| formula | symmetry | functional | remark | result |
|---|---|---|---|---|
| hexagonal Er2MnIr3 | No. 194 | DFT (r2SCAN) | 4f moments left out | max. atomic moment 3.41 μB; μ0M 0.00 T; absolute DOS spin polarization at EF 0.00 %; lowest energy among non-FM spin configurations, referenced to FM -81 meV per magnetic atom |
| (100)-oriented tetragonal Zr5Si4 surface | No. 92 | DFT (r2SCAN) | - | surface energy per unit area 2.00 J/m² |
| monoclinic ZnPSeS2 | No. 12 | G0W0 from r²SCAN (with r²SCAN's spin-orbit coupling added) | - | theoretical smallest direct gap from G0W0 with spin-orbit coupling 3.42 eV; theoretical difference between the direct and fundamental band gaps (G0W0+SOC) 0.35 eV |
| (01-12)-oriented rhombohedral Ge2TeSe surface | No. 166 | r²SCAN+rVV10 | perhaps lowered by a distortion | surface energy per unit area 0.36 J/m² |